Simulation summary

orthorhombic Cr5MnRh6 (space group Cmmm); SevenNet-l3i5 (machine-learned potential) (remark: not the ground state); lowest optical phonon at the zone centre (negative if imaginary) 77.54 cm⁻¹
monoclinic K2Cd3SnP4 (space group Cm); DFT (PBEsol); lowest optical phonon at the zone centre (negative if imaginary) 44.43 cm⁻¹